## Au (space group Fm-3m), Y on Au's site at the intrinsic stacking fault on (111)
r2SCAN (VASP) results
Bader charge of Y (on the site nearest the fault plane): 1.8 e
shortest Y-Au distance (on the site nearest the fault plane): 2.955 Å
displacement of Y off its site (on the site nearest the fault plane): 0.02 Å
Bader charge of Y (far from the fault): 1.8 e
shortest Y-Au distance (far from the fault): 2.950 Å
displacement of Y off its site (far from the fault): 0.00 Å

## polar orthorhombic HfO₂ (space group Pca2_1) with 6.25% of the cations replaced by Sc and 3.12% of the anions replaced by F, stress-free, one quasi-random Hf30Sc2O62F2 cell, uniform polarization reversal with the polar and spacer layers swapping roles
LDA results
remark: not checked against measurements; another path to the same state is lower
switching barrier: 143.3 meV per formula unit

## θ-Al₂O₃, oxygen-site vacancy, charge +1, spin 1/2, on the O site with 3 Al at a mean 1.83 Å, about Cs symmetry, nucleus: O with 4 Al at 1.77 to 1.99 Å, 1.77 Å from the atom with the most spin
DD-PBE0 on HSE06 geometries results
remark: this charge is never the stable one
isotropic ¹⁷O hyperfine coupling a: -14.9 MHz
axial ¹⁷O hyperfine coupling b (A∥ = a + 2b): -3.01 MHz
quadrupole coupling eQVzz/h of ¹⁷O: -1.18 MHz
net spin on the atom (in its Voronoi cell): 0.017 electrons

## α-cristobalite SiO₂(101) slab with single (Q3) silanols at a coverage of 4.9 nm⁻², Cl atom (in Cl3H3MoN2; bonded to Mo; one of 2 alike) of the adsorbed product of the step O-MoCl4* + N2H4 → O-MoCl3(NHNH2)* + HCl (earlier: MoCl5 binds at O-H and loses Cl as HCl), coverage 0.61 per nm²
PBEsol ΔSCF on r2SCAN+rVV10 geometries results
remark: its lab check passed, but had no case like this; the product may have lower forms
core-level Cl 2p3/2 binding energy (from the vacuum level of the adsorbate-free surface, calibrated to one measured line): 204.97 eV

## aqueous half-reaction [Co(NH3)4(H2O)2]³⁺ + e⁻ ⇌ [Co(NH3)4(H2O)2]²⁺
r2SCAN-D4/SMD//B3LYP-D4 with no outer waters and a literature proton hydration energy results
remark: the same calculation in ωB97M-V/SMD missed its lab check; the method's mean absolute error on like measurements is 0.26 V
standard reduction potential vs SHE: 0.45 V

## thermal IrAl ALD (substrate: Al/Ir-terminated IrAl(110), first pulse: IrH(PF₃)₄, second pulse: Al(CH₃CH(CH₂)CH₃)3), doses: 10 Pa for 2 s then 100 Pa for 10 s, with 5 s purges
a mean-field microkinetic model on r2SCAN+rVV10//rev-vdW-DF2 (worse than guessing on published processes) results
remark: this model missed its lab check; growth from the precursor alone may be false; no growth of IrAl, with solid C favoured; that may be false, as this functional puts deposition too far uphill; not yet steady
net Al growth per cycle (300 °C): 0.012 atoms/nm²
net Ir growth per cycle (300 °C): 0.00 atoms/nm²

## water molecule taken up intact or as two OH groups by a loosely packed amorphous InGaZnO₄ network of density 5.53 g/cm³
r2SCAN results
remark: a learned potential made the glass; not checked against measurements, and a related check on crystals missed
standard deviation over sites beside voids of the energy as two hydroxyls less that as the whole molecule: 0.22 eV

## gas-phase reaction AlH2(EtCp) → AlH2(CH3) + cyclo[C(CH2)CHCHCHCH]
ωB97M-V//PBE0-D3(BJ) results
remark: this method missed its lab check on main-group barriers; a bond opens before this saddle, over an unknown barrier
activation enthalpy at 298 K (one step): 213.7 kJ/mol

## reaction of [TaO(OH)₃(H₂O)₂] with C₄H₆O₆ in water to give [Ta(C₄H₄O₆)(OH)₃(H₂O)] and 2 H₂O, ligand, in any protonation state: L-tartrate
ωB97M-V/SMD//B3LYP-D4 with 12 explicit outer waters results
remark: not checked against measurements, and ωB97M-V/SMD's mean absolute error on binding constants is 1.8 log units
log10 of the equilibrium constant at 25 °C: 6.4
standard Gibbs energy of reaction at 25 °C: -36.6 kJ/mol

## the gas-phase abstraction SiH3Cl + H → SiH3 + HCl
CCSD(T)//ωB97X-D3(BJ) results
reaction enthalpy at 298 K: 21.5 kJ/mol

## Mo(110)-(2×1) with 0.5 ML of O in threefold hollow sites, surface Mo atom (bonded to 2 O and 10 Mo, and to O of the adsorbate; 1.1 Å below the adsorbate-free surface's top heavy atom) beside intact adsorbed MeOH, coverage 0.89 per nm²
r2SCAN+rVV10 results
shortest bond length Mo-O: 2.04 Å
longest bond length Mo-O: 2.09 Å
shortest bond length Mo-Mo: 2.59 Å
longest bond length Mo-Mo: 3.17 Å
bond length Mo-O (to the adsorbate): 2.40 Å

## GaN, interstitial titanium atom, charge +3, spin 1/2, about Cs symmetry, nucleus: Ga with 4 N at 1.91 to 2.01 Å, 2.81 Å from the atom with the most spin
HSE06 results
quadrupole coupling eQVzz/h of ⁶⁹Ga: 25.1 MHz
field-gradient asymmetry η: 0.79
net spin on the atom (in its Voronoi cell): 0.006 electrons
net s spin on the atom (in its PAW sphere): 0.002 electrons
net p spin on the atom (in its PAW sphere): -0.003 electrons
net d spin on the atom (in its PAW sphere): 0.005 electrons

## 4H-SiC (space group P63mc), Ag on C's site, on the 2b site with 4 Si neighbours at a mean 1.88 Å
DD-RSH-CAM results
remark: less sure for a partly filled d or f shell; a lower state may be missing
transition level above valence band (+2/+1): 1.81 eV
transition level below conduction band (+2/+1): 1.53 eV
transition level above valence band (+1/0): 2.40 eV
transition level below conduction band (+1/0): 0.94 eV
transition level above valence band (0/-1): 2.87 eV
transition level below conduction band (0/-1): 0.47 eV

## the gas-phase dissociative ionization e⁻ + ZrCl3(StBu) → ZrCl2(StBu)⁺ + Cl + 2 e⁻
r2SCAN-D4//ωB97X-D3(BJ) results
remark: not checked against measurements
thermochemical threshold energy at 0 K: 11.56 eV

## amorphous oxide of In and Ga in the atomic ratio 3:1, O atom (bonded to 3 In at 2.08 to 2.21 Å), defect-free, quenched sample 2
r2SCAN results
remark: such values missed their lab check; a learned potential made the glass
quadrupole coupling C_Q of ¹⁷O: 5.08 MHz
field-gradient asymmetry η: 0.14

## surface reaction CH₂C(O)CHC(CH₂)O_ads → CH₂C(O)CHC(CH)O_ads + H_ads on Ru(0001) with 3.9 × 10¹⁴ cm⁻² of preadsorbed O, 1.02 nm² cell
harmonic transition-state theory on RPBE//rev-vdW-DF2 results
remark: the layer rearranges into a higher form than its reference, and a lower one may exist
log10 of the forward rate constant in s⁻¹ (200 °C): -0.3
log10 of the forward rate constant in s⁻¹ (300 °C): 2.1
log10 of the forward rate constant in s⁻¹ (400 °C): 3.8
log10 of the backward rate constant in s⁻¹ (300 °C, per site at unit coverages): 10.9

## [Ga(NH₂OH)(H₂O)₅]³⁺(aq) + NH₂OH(aq) ⇌ [Ga(NH₂OH)₂(H₂O)₄]³⁺(aq) + H₂O, ligand, in any protonation state: hydroxylamine
ωB97M-V/C-PCM//B3LYP-D4 with no outer waters results
remark: the same calculation in ωB97M-V/SMD missed its lab check
log10 of the binding constant at 25 °C: 7.4

## splitting of chemisorbed CH₃CHCH₂ into adsorbed CH₃CHCH and a hydrogen adatom on Si-terminated NiSi₂(111)
rev-vdW-DF2 results
remark: not checked against measurements
reaction energy (each species adsorbed separately): 0.30 eV

## amorphous In-Zn oxide (In:Zn = 1:3), Zn atom (bonded to 4 O; 3.41 Å from the defect) at an O vacancy holding one H (charge +1; as H on metal; the missing O was bonded to 2 In and 2 Zn; nearest metals In at 2.1 Å, Zn at 2.2 Å, In at 2.5 Å, Zn at 2.7 Å and Zn at 2.7 Å)
LAK on r2SCAN geometries results
remark: such values missed their lab check; a learned potential made the glass
quadrupole coupling C_Q of ⁶⁷Zn: -32.7 MHz

## amorphous oxide of Ga and Zn in the atomic ratio 5:1, O atom (bonded to 3 Ga; 2.73 Å from the defect) at an O vacancy (charge 0; the missing O was bonded to 3 Ga; nearest metals Ga at 1.6 Å, Ga at 1.6 Å, Ga at 2.3 Å, Ga at 3.3 Å and Ga at 3.7 Å)
r2SCAN results
remark: such values missed their lab check; a learned potential made the glass
quadrupole coupling C_Q of ¹⁷O: 5.80 MHz
field-gradient asymmetry η: 0.30

## trigonal Al₃Ni₂ (space group P3̄m1, no. 164), vacancies created by randomly removing Ni atoms, 12.0 per 100 lattice sites, or 30% of the Ni sites
r2SCAN on PBEsol geometries results
density of states at the Fermi level: 0.31 states/(eV atom)

## dissociation of adsorbed SiHCH₃ to adsorbed CH₃ and SiH on Si-terminated TiSi(210) (lattice constants b < c < a)
r2SCAN+rVV10//rev-vdW-DF2 results
remark: the same calculation in rev-vdW-DF2 missed its lab check
activation barrier from the adsorbed reactant: 1.43 eV

## gas-phase reaction Ti(NEt2)4 → Ti(NHEt)(NEt2)3 + C2H4
transition-state theory on r2SCAN-D4//PBE0-D3(BJ) results
remark: not checked against measurements
log10 of the high-pressure rate constant in s⁻¹ (200 °C): -14.9
log10 of the high-pressure rate constant in s⁻¹ (300 °C): -10.0
log10 of the high-pressure rate constant in s⁻¹ (400 °C): -6.5

## (0001) face of beta-Si₃N₄ carrying 6.0 NH₂ and 6.0 NH groups per square nanometer, etch step (*N)2(*NH)GeF + HF(g) + H2O(g) → (*N)2GeF2···*NH2 + H2O(g) (HF adding across the Ge-N back bond (to *NH), with H2O as the proton's relay; Ge in place of the reacting Si atom), 1.50 nm² cell
transition-state theory on r2SCAN+rVV10 results
remark: this method missed its lab check on barriers
log10 of the rate constant of crossing the barrier in s⁻¹ (from the adsorbed state, 25 °C): -3.2
log10 of the rate constant of crossing the barrier in s⁻¹ (from the adsorbed state, 250 °C): 3.2
log10 of the rate constant of crossing the barrier in s⁻¹ (from the adsorbed state, 600 °C): 6.7

## hydrogen interstitial defect in a-Ga-Zn-O, Ga/Zn = 1/5, 150-atom sample no. 4, Fermi level at the conduction band minimum, against ½H2
HSE06 (relaxed in HSE06) results
remark: a learned potential made the glass; not checked against measurements; includes a lasting rearrangement of the glass
formation energy at the most stable site (charge -1, as a hydroxyl beside two trapped electrons): 0.12 eV

## the aqueous cleavage of the Si-Ge bond of SiH(OH)2-GeH3 (a cluster model of SiGe) by OH⁻, 3 further explicit waters, etchant at 1 mol/L, associative path
r2SCAN-D4/SMD//B3LYP-D4 results
remark: this method missed its lab check; in ωB97M-V/SMD it lies below a neighboring minimum, so is no barrier from that side
Gibbs energy of the second transition state relative to the separated reactants (Si-Ge breaks, 25 °C): 4.5 kJ/mol

## cristobalite-like GeSe₂ (space group I4̄2d, no. 122), interstitial chlorine atom
DD-RSH-CAM results
distance from the Cl atom to its nearest neighbour, Ge (charge +1): 2.21 Å
distance from the Cl atom to its nearest neighbour, Ge (charge -1): 2.32 Å

## MeOH adsorbed on bare monoclinic HfO2(001), coverage 0.95 per nm², intact
rev-vdW-DF2//r2SCAN+rVV10 results
remark: the surface is metastable, as it has a lower form; at best metastable, as a reacted form is lower in r2SCAN+rVV10
adsorption energy (negative if bound): -1.57 eV

## AlN(101̄0) with one NH₂ on each surface Al atom and one H on each surface N atom, Hf atom (in C9H24HfN3; bonded to 3 N, and to 2 N of the surface) of the adsorbed product of the step N-H* + Hf(NEtMe)4 → N-Hf(NEtMe)3* + HNEtMe, coverage 1.08 per nm²
r2SCAN on r2SCAN+rVV10 geometries results
remark: the product may have lower forms
Bader charge of Hf (ground state): 2.40 e
Bader charge of Hf (with the core hole, counting its charge): 2.39 e
adsorbate's gain of Bader electrons with the core hole (which overstates the charge transfer): 0.32

## gaseous Si(CH2tBu)(OMe)3
PBE0-D3(BJ) results
dipole moment: 1.05 D
HOMO energy: -7.78 eV
calculated HOMO-LUMO gap: 7.56 eV
zero-point energy: 732.3 kJ/mol
standard entropy at 298 K: 556 J/(mol K)
harmonic wavenumber of the strongest infrared band: 1147 cm-1

## atomic F adsorbed on the clean NiO(100) surface, coverage 0.73 per nm²
r2SCAN+rVV10 results
remark: the gap nearly closes, so it's sensitive to the cell and method; no Hubbard U
net Bader charge on the adsorbate: -0.71 e
vacuum level shift on adsorption: 0.75 eV
magnitude of the adsorbate's Hirshfeld spin moment: 0.15 μB

## polar orthorhombic (Pca21) ZrO2 with Al on 6.25% of the cation sites and compensating vacancies on 1.56% of the O sites, with the dopants filling adjacent cation planes in turn, normal to the polar phase's b axis, stress-free, Zr30Al2O63 cell, single domain, axis 1 the long one and 3 along the polarization as counted from fluorite
r2SCAN results
remark: not checked against measurements
piezoelectric constant e33: -1.64 C/m²
piezoelectric constant e31: -2.04 C/m²
piezoelectric constant e32: -1.80 C/m²
piezoelectric constant e15: -0.27 C/m²
piezoelectric constant e24: 0.88 C/m²